DFT results

1. BGa2Ir3Mg3 in P-62m: r²SCAN (remark: metallic, and in good metals electrons carry most of the heat) bulk over shear modulus 2.20, longitudinal sound speed 4.80 km/s, transverse sound speed 2.55 km/s, mean sound speed 2.85 km/s, Debye temperature 353 K, minimum lattice thermal conductivity 0.95 W/(m K)